Simulation summary

isolated Sn adatom on Re(0001) at an A step (square microfacet)
functional: r2SCAN+rVV10
energy at the lower step edge relative to the terrace: -1.137 eV

a single Cu adatom at a B step (with a triangular microfacet) of Mg(0001)
functional: RPBE
remark: the adatom is metastable, as it's lower once it enters or rearranges the surface
energy at the lower step edge relative to the terrace: -0.627 eV

a single Bi adatom at a B step (with a triangular microfacet) of Ru(0001)
functional: DFT-PBEsol
energy at the lower step edge relative to the terrace: -0.606 eV

a single Zn adatom at an A step (with a square microfacet) of Ni(111)
functional: RPBE
energy at the lower step edge relative to the terrace: -0.582 eV

isolated Ni adatom at the B-type step (triangular microfacet) on Cu(111)
functional: r2SCAN+rVV10
energy at the lower step edge relative to the terrace: -0.776 eV